Task: estimate the r²SCAN result for an interstitial O2 molecule in 3:1:2 amorphous In-Ga-Zn oxide (ratio In:Ga:Zn) (at a site beside a void where it rests at charge 0 as a triplet O2 molecule, with O bonded to Zn at 2.48 Å, and O bonded to In at 2.46 Å) (remark: a learned potential made the glass; not checked against measurements, and a related check on crystals missed; one site in one model).
Answer: transition level below conduction band (0/-2) 0.43 eV, transition level below conduction band (0/-1) 0.53 eV and transition level below conduction band (-1/-2) 0.32 eV

Task: estimate the r²SCAN result for N on O's site in amorphous In-Ga oxide (In:Ga = 1:2) (at an O site originally bonded to Ga at 1.88 Å, Ga at 1.91 Å, Ga at 1.95 Å) (remark: a learned potential made the glass; not checked against measurements, and a related check on crystals missed; the RPA puts such levels lower in energy; one site in one model).
Answer: transition level below conduction band (+1/-1) 0.90 eV

Task: estimate the HSE06 (relaxed in HSE06) result for nitrogen incorporated in place of oxygen in an amorphous oxide of In, Ga and Zn in the atomic ratio 3:2:1 (at an O site originally bonded to Ga at 1.85 Å, Ga at 1.97 Å, In at 2.25 Å, In at 2.63 Å) (remark: a learned potential made the glass; not checked against measurements, and a related check on crystals missed; one site in one model).
Answer: transition level below conduction band (+1/0) 1.30 eV and transition level above valence band (+1/0) 1.30 eV

Task: estimate the r²SCAN result for F_O in amorphous In-Ga oxide (In:Ga = 3:1) (at an O site originally bonded to In at 2.06 Å, In at 2.07 Å, In at 2.10 Å) (remark: a learned potential made the glass; not checked against measurements; one site in one model; in a larger cell the conduction band may take its electrons).
Answer: transition level below conduction band (+1/-1) -1.14 eV

Q: What does HISS give for oxygen vacancy in amorphous indium–gallium–zinc oxide (In:Ga:Zn atomic ratio 1:2:1) (171-atom sample no. 2) (remark: a learned potential made the glass; not checked against measurements; corrected for the glass's own relaxation)?
A: The transition level below conduction band (+2/0, between each charge's most stable site) is 0.04 eV.

Q: What does dielectric-dependent range-separated hybrid r2SCAN give for O adsorbed on free-standing single-layer h-BN (remark: the conduction band edge is a weakly bound state; a charge is only barely stable; such values missed their lab check)?
A: The transition level below conduction band (-1/-2) is 0.02 eV.

Task: estimate the HSE06 (relaxed in HSE06) result for O_i defect in amorphous In-Ga oxide, cation ratio In:Ga = 1:5 (at a site where it rests at charge 0 as a peroxide ion, with O bonded to Ga at 1.94 Å, Ga at 1.95 Å, and O bonded to Ga at 1.94 Å) (remark: a learned potential made the glass; not checked against measurements, and a related check on crystals missed; the RPA puts such levels lower in energy; one site in one model; includes a lasting rearrangement of the glass).
Answer: transition level below conduction band (0/-2) 1.28 eV

Q: What does HISS give for oxygen vacancy in amorphous indium–gallium–zinc oxide (In:Ga:Zn atomic ratio 2:1:3) (162-atom sample no. 6) (remark: a learned potential made the glass; not checked against measurements)?
A: The transition level below conduction band (+2/0, between each charge's most stable site) is -0.15 eV.

Task: estimate the r²SCAN result for nitrogen incorporated in place of oxygen in an amorphous oxide of In, Ga and Zn in the atomic ratio 3:1:1 (at an O site originally bonded to Zn at 1.92 Å, In at 2.06 Å, In at 2.08 Å) (remark: a learned potential made the glass; not checked against measurements, and a related check on crystals missed; the RPA puts such levels lower in energy; one site in one model).
Answer: transition level below conduction band (+1/-1) 0.54 eV

Q: What does r²SCAN give for N on O's site in amorphous InGaZnO4 of low density (4.75 g/cm³) (at an O site originally bonded to Ga at 1.86 Å, Zn at 1.96 Å, Zn at 2.00 Å, Zn at 2.07 Å) (remark: a learned potential made the glass; not checked against measurements, and a related check on crystals missed; a single hole may be bound too weakly; one site in one model; the holes would rather be in the valence band)?
A: The transition level below conduction band (+1/0) is 1.55 eV and the transition level above valence band (+1/0) is -0.47 eV.

Q: What does HISS give for oxygen vacancy in amorphous indium–gallium–zinc oxide (In:Ga:Zn atomic ratio 1:4:1) (174-atom sample no. 7) (remark: a learned potential made the glass; not checked against measurements)?
A: The transition level below conduction band (+2/0, between each charge's most stable site) is 0.38 eV.

Task: estimate the HSE06 (relaxed in HSE06) result for interstitial O in amorphous In-Ga oxide (In:Ga = 2:1) (at a site where it rests at charge 0 as a peroxide ion, with O bonded to Ga at 1.88 Å, In at 2.39 Å, and O bonded to Ga at 1.90 Å, In at 2.23 Å) (remark: a learned potential made the glass; not checked against measurements, and a related check on crystals missed; the RPA puts such levels lower in energy; one site in one model).
Answer: transition level below conduction band (0/-2) 0.77 eV

Task: estimate the DD-PBE0 result for an interstitial O2 molecule in 2:1:1 amorphous In-Ga-Zn oxide (ratio In:Ga:Zn) (at a site beside a void where it rests at charge 0 as a triplet O2 molecule, with O bonded to In at 2.54 Å, In at 2.57 Å, and O bonded to no metal) (remark: a learned potential made the glass; not checked against measurements, and a related check on crystals missed; one site in one model).
Answer: transition level below conduction band (0/-1) 1.30 eV

Q: What does HSE give for an interstitial O2 molecule in 10:1:1 amorphous In-Ga-Zn oxide (ratio In:Ga:Zn) (at a site beside a void where it rests at charge 0 as a triplet O2 molecule, with O bonded to no metal, and O bonded to no metal) (remark: a learned potential made the glass; not checked against measurements, and a related check on crystals missed; one site in one model)?
A: The transition level below conduction band (0/-1) is 0.32 eV.

Task: estimate the DD-PBE0 result for interstitial O in amorphous In-Ga-Zn oxide (In:Ga:Zn = 2:1:2) (at a site where it rests at charge 0 as a peroxide ion, with O bonded to Ga at 2.12 Å, In at 2.23 Å, and O bonded to Ga at 1.94 Å, Zn at 1.97 Å) (remark: a learned potential made the glass; not checked against measurements, and a related check on crystals missed; one site in one model).
Answer: transition level below conduction band (0/-2) 1.04 eV and transition level above valence band (0/-2) 2.18 eV

Q: What does HISS give for interstitial O in a non-crystalline In-Ga-Zn mixed oxide (In:Ga:Zn = 2:3:1 by moles of metal) (at a site where it rests at charge 0 as a peroxide ion, with O bonded to Ga at 1.93 Å, Ga at 1.96 Å, and O bonded to Ga at 2.00 Å, Ga at 2.07 Å) (remark: a learned potential made the glass; not checked against measurements, and a related check on crystals missed; a single hole may be bound too weakly; one site in one model; includes a lasting rearrangement of the glass)?
A: The transition level below conduction band (0/-1) is 0.72 eV, the transition level below conduction band (-1/-2) is 1.89 eV, the transition level above valence band (0/-1) is 2.92 eV and the transition level above valence band (-1/-2) is 1.75 eV.